Computed values

Task: estimate the HSE06 result for a complex of an In-for-Hf substitution and Li at an interstitial site (In_Hf–Liᵢ) in monoclinic HfO₂ (charge +1, spin 1/2, about C1 symmetry, nucleus: O with 2 Hf at 2.06 to 2.13 Å, 1 Li at 2.13 Å and 1 In at 2.15 Å, 4.95 Å from the atom with the most spin).
Answer: ¹⁷O A-tensor eigenvalue of smallest magnitude -0.23 MHz, ¹⁷O HFC principal value A_ii (second largest in magnitude) -0.28 MHz, oxygen-17 hyperfine interaction tensor eigenvalue farthest from zero -12.9 MHz and core-polarisation term of the isotropic ¹⁷O HFCC 3.48 MHz